compound & space group & theory & lowest zone-centre optic mode frequency (negative when imaginary) [1/cm] \\
\hline
Zr$_{2}$Ge (zirconium germanide) & I4/mcm & MACE-MPA-0 (machine-learned potential) & 103.1 \\